crystal; symmetry; method; result
monoclinic Pb2V3O9; Cc; r²SCAN+U; enthalpy of formation -2.2 eV per atom
monoclinic FrMoBr6; C2/c; r²SCAN+U+rVV10; "Curie temperature TC 16 K; magnetic ordering temperature in the mean-field approximation 22 K; Curie–Weiss temperature 22 K; magnon bandwidth W 21 meV; spin-wave stiffness 82 meV Å²; exchange stiffness parameter 0.13 pJ/m"